Simulation summary

Hf2ZrNiPt2Al3 in Amm2 by DFT-r2SCAN -> permittivity at 633 nm (ε1) 4.5, permittivity at 633 nm (ε2) 27